DFT results

formula & system & functional & remark & energy of the transition state with respect to the neutral site plus free H$_2$O [eV] \\
\hline
regular silicon–oxygen bond near the interface of SiO$_2$ on the polar faces of 4H-SiC (model 3) & 0.2 Å into the amorphous SiO2 from interface 1, the Si face, (0001), of 4H-SiC against SiO2, total charge 0, reaction: Si-O + H2O → Si-OH + H-O & DFT-HSE06 & one path at one site in one model; a route with other bond changes is lower; an end point may not be fully relaxed; HSE06 and r2SCAN have different tops; r2SCAN's zero-point terms may not suit the hybrids; not checked against measurements & 1.52 \\